DFT results

formula	symmetry	system	functional	remark	highest zone-center phonon [cm-1]
tetragonal La2AgPtGa4Al8	I4/mmm, no. 139	-	PET-OMat-S (machine-learned potential)	without LO-TO splitting	333
tetragonal Ba2Cd2As2O	I4/mmm, no. 139	-	MACE-MPA-0 (machine-learned potential)	without LO-TO splitting	325
orthorhombic Zn2CdS3	Cmc2_1, no. 36	-	SevenNet-0+D3(BJ) (machine-learned potential)	without LO-TO splitting	304
trigonal Ta5Nb	P-3m1, no. 164	-	MACE-MPA-0 (machine-learned potential)	without LO-TO splitting	169
tetragonal Fe8Zn	I4/mmm, no. 139	-	PET-OMat-S (machine-learned potential)	without LO-TO splitting	276
cubic LiNbRhTl	F-43m, no. 216	-	vdW-DF-C09	without LO-TO splitting	400
tetragonal KGaGeO4	I-4, no. 82	-	PBEsol	without LO-TO splitting	842
orthorhombic ordered Si0.5Ge0.25Sn0.25	Pmm2, no. 25	under biaxial strain of +1.5% in the (001) plane	PBEsol	without LO-TO splitting	433
tetragonal Na2MnSiSe4	P-4, no. 81	-	MACE-MPA-0+D3(BJ) (machine-learned potential)	doubtful: it relaxed to a cell whose proportions differ from the given one's by over 8%; without LO-TO splitting	429
tetragonal YSb	P4/mmm, no. 123	-	r2SCAN	without LO-TO splitting	93
tetragonal LaRe2B2	I4/mmm, no. 139	-	PET-OMat-S (machine-learned potential)	without LO-TO splitting	629
hexagonal SiHBr3	P6_3, no. 173	at 4 GPa	HSE06+D3	without LO-TO splitting	2373
tetragonal Ta3V4	I4/mmm, no. 139	-	MACE-MPA-0 (machine-learned potential)	without LO-TO splitting	214
tetragonal Ti3Mo4	I4/mmm, no. 139	-	EAM (force field)	without LO-TO splitting	284
rhombohedral Si4SO7	R3, no. 146	-	MACE-MPA-0 (machine-learned potential)	without LO-TO splitting	858
trigonal HgCdSeTe	P3m1, no. 156	-	SevenNet-0 (machine-learned potential)	without LO-TO splitting	153
tetragonal Hf8Si	I4/mmm, no. 139	-	PBEsol	without LO-TO splitting	241
tetragonal ScOs2Ge2	I4/mmm, no. 139	-	PBEsol	without LO-TO splitting	312
ZrCdMg2	P4/mmm	-	PET-MAD-S 1.6 (machine-learned potential)	without LO-TO splitting	268
orthorhombic Zn2GaGe	Pmma, no. 51	-	PBEsol	without LO-TO splitting	172
ZnHgSSe	P3m1	-	Stillinger-Weber (force field)	without LO-TO splitting	409
hexagonal Al2CsAgO4	P-6m2, no. 187	-	SevenNet-l3i5 (machine-learned potential)	without LO-TO splitting	642
cubic CoPtAs	F-43m, no. 216	-	PET-OMat-S (machine-learned potential)	without LO-TO splitting	218
monoclinic Fe2CoPt3	P2/m, no. 10	-	PET-OMat-S (machine-learned potential)	without LO-TO splitting	235
orthorhombic Mn2Rh4NiPd	Cmmm, no. 65	-	PET-OMat-S (machine-learned potential)	without LO-TO splitting	249
orthorhombic MnFe3PdCo5	Pmm2, no. 25	-	PBEsol	doubtful; without LO-TO splitting	282
hexagonal Kr	P6_3/mmc, no. 194	+1% axial strain in the [1-100] direction	SevenNet-0+D3(BJ) (machine-learned potential)	without LO-TO splitting	45
tetragonal Cs3TeO4F	I4/mcm, no. 140	-	SevenNet-0 (machine-learned potential)	without LO-TO splitting	767
tetragonal LaAg2SbO2Se2	P4mm, no. 99	-	PBEsol	without LO-TO splitting	411
rhombohedral CuNbSe3	R-3, no. 148	-	MACE-MPA-0 (machine-learned potential)	without LO-TO splitting	194
cubic SrMoSe3	Pm-3m, no. 221	-	PET-MAD-S 1.6 (machine-learned potential)	without LO-TO splitting	245
trigonal Cd6SSe4Te	P3m1, no. 156	-	MACE-MPA-0 (machine-learned potential)	without LO-TO splitting	245